Simulation summary

Crystal  Symmetry  Method  Distance between nearest zinc atoms [Å]  Shortest Mg–Zn bond length [Å]  Shortest Zn–Sn bond length [Å]  Distance between nearest magnesium atoms [Å]
Mg16SnZn12  Cm, monoclinic  r2SCAN  2.54  2.77  2.88  2.94